At the DFT (r2SCAN) level, YF3 (space group Cmcm) shows a magnetization M of 0.00 μB per atom.
At the r²SCAN+D4 level, Bi2Hg3Te6 (space group P31m) shows a magnetization M of 0.00 μB per atom.
According to DFT (r2SCAN), LiMg4HgTl4 (space group P6_3/mmc, no. 194) has a magnetization M of 0.00 μB per atom.
According to DFT (r2SCAN), LaPO4 (space group P6222) has a magnetization M of 0.00 μB per atom.